Computed values

DFT (r2SCAN) gives La2Pd3 in Cmce an energy of formation of -0.80 eV/atom.